Calculated properties

Compound, Space group, Theory, Energy separation ΔE to the next valence band [eV]
monoclinic LaBi3Se6, P2_1/m, r2SCAN+rVV10, 0.06
Na3B5O8S, P21/c, r²SCAN, 0.00
ZnTi(SO4)3, R3c, r²SCAN, 0.00
trigonal BaPa2O6, P-3m1, r²SCAN, 0.09
monoclinic Rb2Cd2PdBr8, C2/m, r2SCAN+rVV10, 0.10
orthorhombic BaSrLaBiO6, P222, r²SCAN, 0.00
monoclinic KCeAlS4, P2_1/m, r2SCAN+rVV10, 0.47
tetragonal Hf3ZrO8, I-42m, r²SCAN, 0.00
monoclinic Dy2HgO4, C2/m, r²SCAN, 0.04
hexagonal BaLaSi4N7, P6_3mc, r²SCAN, 0.20
monoclinic Pa2S5, C2/c, r²SCAN, 0.69
triclinic HSCl7, P-1, r2SCAN+rVV10, 0.04
monoclinic barium cerium(IV) phosphate, C2/c, r²SCAN, 0.06
rhombohedral moly disulfide, -, r2SCAN+rVV10, 2.19
tetragonal FrLiCdPo2, I-4m2, r2SCAN+rVV10, 0.00
monoclinic C13H12BrN3O4, Cc, r2SCAN+rVV10, 0.00
triclinic KSbSeS, P-1, r2SCAN+rVV10, 0.37
triclinic RbZnBP2O8, P-1, r²SCAN, 0.00
Cd2SbBr, I-42d, r2SCAN+rVV10, 0.00
monoclinic Tl3NdDy2Te6, C2/m, r2SCAN+rVV10, 0.90
orthorhombic Ba2CaBi2, Ibam, r2SCAN+rVV10, 0.32
orthorhombic Rb2CdCl3F, Immm, r2SCAN+rVV10, 0.09
LaTeF, P-6m2, r²SCAN, 0.00
orthorhombic KCu2NbS4, Ama2, r²SCAN, 0.00
CaCeY2N4, P2/m, r²SCAN, 0.00
Cs2Zn3Se4, Ibam, r2SCAN+rVV10, 0.00
monoclinic C16H14IN5, P2_1, r2SCAN+rVV10, 0.00
orthorhombic NaLiAg2Cl4, Pmn2_1, r2SCAN+rVV10, 0.00
rhombohedral Ba3SrMg2Te2O12, R3m, r²SCAN, 0.01
triclinic C26H40P2, P-1, r2SCAN+rVV10, 0.05
C18H17ClFNOS, P21, r2SCAN+rVV10, 0.00
triclinic Ag2Sb2S5, P-1, r²SCAN, 0.89